Sr<sub>2</sub>NbO<sub>4</sub>(1 0 0) surface (I4/mmm), 4.0 Å slab by HSEsol (remark: doubtful: it includes the strain energy of another functional's geometry) → specific surface energy 0.89 J/m2
AgCu<sub>4</sub>F<sub>8</sub> (C2/m), neutral vacancy on the F sublattice (site 2 of 3), 26-atom supercell, referenced to the pure elements by r²SCAN+rVV10 (remark: doubtful: it includes the strain energy of another functional's geometry) → energy of formation 3.76 eV